Computed values

wurtzite AlN (P63mc), Li on Al's site next to Sc on Al's site, charge +1, spin 3/2, about Cs symmetry, nucleus: Al with 4 N at 1.87 to 1.89 Å, 3.81 Å from the atom with the most spin, mean of 2 alike; r2SCAN on HSE06 geometries (remark: the isotropic part lacks core polarization); ²⁷Al isotropic hyperfine coupling constant -8.53 MHz; axial part b of the aluminum-27 hyperfine interaction (A∥ = A_iso + 2b) 0.31 MHz
θ-Al2O3 (C2/m), Mg on Al's site next to a vacancy of O, charge 0, spin 1/2, on the O site with 3 Al at a mean 1.83 Å and the Al site with 6 O at a mean 1.93 Å, about C1 symmetry, nucleus: Al with 5 O at 1.85 to 1.91 Å, 3.45 Å from the atom with the most spin; DD-PBE0 on HSE06 geometries (remark: this charge is never the stable one; the isotropic part lacks core polarization); ²⁷Al isotropic hyperfine coupling constant 39.1 MHz; axial part b of the aluminum-27 hyperfine interaction (A∥ = A_iso + 2b) 5.69 MHz